First-principles data

We ran r²SCAN on a (100) slab of Ti6Ni2N (C2/m, #12) (d_slab = 10.1 Å) and found that its surface energy γ is 2.58 J/m². We ran PET-OMat-S (machine-learned potential) on a (100) slab of Sc5As4S (I4/m, #87) (d_slab = 8.5 Å) and found that its surface energy γ is 0.89 J/m².